Simulation summary

| formula | expt. | method | remark | result |
|---|---|---|---|---|
| MgO₂H₂ (0001) (P3̄m1) contacted by NbAu₂ (112̄0) (P6/mmm), lattice match 2 | - | r2SCAN+rVV10 with HSE06 band edges | this method failed a lab check: a barrier's change between two metals on one substrate | Ec − EF at the interface 2.56 eV; EF − Ev at the interface 3.98 eV |
| KCl (100) (Fm3̄m) contacted by Mo₃Te₄ (101̄1) (R3̄) | - | r2SCAN+rVV10 with HSE06 band edges | this method failed a lab check: a barrier's change between two metals on one substrate | Ec − EF at the interface 3.44 eV; EF − Ev at the interface 3.15 eV |
| ZnSnSb₂ (100) (I4̄2d) contacted by Pt (100) (Fm3̄m) | - | r2SCAN+rVV10 with HSE06 band edges | this method failed a lab check: a barrier's change between two metals on one substrate | Ec − EF at the interface 0.617 eV; EF − Ev at the interface -0.255 eV |
| ZnF₂ (110) (P4₂/mnm) contacted by HfRu (110) (Pm3̄m), lattice match 4 | - | r2SCAN+rVV10 with HSE06 band edges | this method failed a lab check: a barrier's change between two metals on one substrate | Ec − EF at the interface 0.839 eV; EF − Ev at the interface 5.31 eV |
| W (111)/ML ZrSe₂ | - | r2SCAN+rVV10 with HSE06 band edges | the sheet didn't stay whole; this method failed a lab check: a barrier's change between two contacts, against spectra | Ec − EF at the interface 0.354 eV; EF − Ev at the interface 0.689 eV |
| Ti (112̄0)/ML MoSi₂N₄ | - | r2SCAN+rVV10 with HSE06 band edges | this method failed a lab check: a barrier's change between two contacts, against spectra | Ec − EF at the interface -0.0549 eV; EF − Ev at the interface 2.43 eV |
| CeO₂ (111) (Fm3̄m) contacted by Au (111) (Fm3̄m) | - | r2SCAN+rVV10 with HSE06 band edges | this method failed a lab check: a barrier's change between two metals on one substrate | Ec − EF at the interface 0.810 eV; EF − Ev at the interface 2.67 eV |
| monolayer PtSe2 on Au(100) | - | r2SCAN+rVV10 with HSE06 band edges | this method failed a lab check: a barrier's change between two contacts, against spectra | Ec − EF at the interface 0.890 eV; EF − Ev at the interface 0.851 eV |
| LiF (100) (Fm3̄m) contacted by Ho (101̄0) (P6₃/mmc) | - | r2SCAN+rVV10 with HSE06 band edges | this method failed a lab check: a barrier's change between two metals on one substrate; 4f levels left out | Ec − EF at the interface 4.07 eV; EF − Ev at the interface 7.77 eV |
| NaCl (100) (Fm3̄m) contacted by CaAg (001) (Cmcm) | - | r2SCAN+rVV10 with HSE06 band edges | this method failed a lab check: a barrier's change between two metals on one substrate | Ec − EF at the interface 1.03 eV; EF − Ev at the interface 5.65 eV |
| SnO₂ (110) (P4₂/mnm) contacted by LaRh (010) (Cmcm) | - | r2SCAN+rVV10 with HSE06 band edges | this method failed a lab check: a barrier's change between two metals on one substrate | Ec − EF at the interface -0.233 eV; EF − Ev at the interface 3.09 eV |
| AlN (0001)A (P6₃mc) contacted by Tb (0001) (P6₃/mmc) | - | r2SCAN+rVV10 with HSE06 band edges | this method failed a lab check: a barrier's change between two metals on one substrate; 4f levels left out | Ec − EF at the interface 2.92 eV; EF − Ev at the interface 2.72 eV |
| RuO₂ (110)/ML MoSSe (S side down) | - | r2SCAN+rVV10 with HSE06 band edges | this method failed a lab check: a barrier's change between two contacts, against spectra | Ec − EF at the interface 1.01 eV; EF − Ev at the interface 0.938 eV |
| AlSb (100) (F4̄3m) contacted by TaIr₃ (100) (Pm3̄m) | - | r2SCAN+rVV10 with HSE06 band edges | this method failed a lab check: a barrier's change between two metals on one substrate | Ec − EF at the interface 0.973 eV; EF − Ev at the interface 0.581 eV |
| Si₂CN₄ (100) (Aea2) contacted by Au (111) (Fm3̄m) | - | r2SCAN+rVV10 with HSE06 band edges | this method failed a lab check: a barrier's change between two metals on one substrate | Ec − EF at the interface 3.91 eV; EF − Ev at the interface 1.86 eV |
| K/Si (110) Schottky contact | K on Si: Schottky barrier for electrons 0.73 eV ((111) face, 80 K, n-type Si, polycrystalline metal, UHV cleaved, C-V) | r2SCAN with HSE06 band edges | - | Ec − EF at the interface 0.689 eV; EF − Ev at the interface 0.430 eV |
| SrTiO₃ (100) (Pm3̄m) contacted by HfTe₃ (001) (P2₁/m) | - | r2SCAN+rVV10 with HSE06 band edges | this method failed a lab check: a barrier's change between two metals on one substrate | Ec − EF at the interface 1.61 eV; EF − Ev at the interface 1.72 eV |
| BN (110) (F4̄3m) contacted by Ti₂O (0001) (P3̄m1) | - | r2SCAN+rVV10 with HSE06 band edges | this method failed a lab check: a barrier's change between two metals on one substrate | Ec − EF at the interface 3.29 eV; EF − Ev at the interface 2.51 eV |
| film of V (110) on MgTiO₃ (101̄4) | - | r2SCAN+rVV10 with HSE06 band edges | - | Ec − EF at the interface 0.878 eV |
| TiS₂/ML BiOCl | - | r2SCAN+rVV10 with HSE06 band edges | this method failed a lab check: a barrier's change between two contacts, against spectra | Ec − EF at the interface 1.26 eV; EF − Ev at the interface 2.28 eV |
| Tl (0001)/ML antimonene | - | r2SCAN+rVV10 with HSE06 band edges | this method failed a lab check: a barrier's change between two contacts, against spectra | Ec − EF at the interface 0.535 eV; EF − Ev at the interface 0.935 eV |
| Pb/InAs (110) Schottky contact | - | r2SCAN with HSE06 band edges | this method failed a lab check: a barrier's change between two contacts on one III–V crystal; this method failed a lab check: a barrier's change between two nitrides or other such compounds on Si or Ge | Ec − EF at the interface -0.198 eV; EF − Ev at the interface 0.447 eV |
| film of Ni (001) on HfGeO₄ (001) | - | r2SCAN+rVV10 with HSE06 band edges | - | Ec − EF at the interface 2.07 eV |
| MgAl₂O₄ (110) (Fd3̄m) contacted by FeCo (110) (Pm3̄m) | - | r2SCAN+rVV10 with HSE06 band edges | this method failed a lab check: a barrier's change between two metals on one substrate | Ec − EF at the interface 3.25 eV; EF − Ev at the interface 4.02 eV |